Calculated properties

## Ti2OF5 in Imm2, Nb substituting for Ti, 1 in 8
HISS results
remark: doubtful: the cells may differ in a second way, such as a distortion that only some of them made, so their differences needn't come from the stated change
largest local magnetic moment (spin contribution): 0.774 μ_B

## tetragonal Au$_{4}$Nb (101) surface in #139, 11.4 Å thin film
PET-OMAD-S (machine-learned potential) results
specific surface energy: 1.6 J/m^2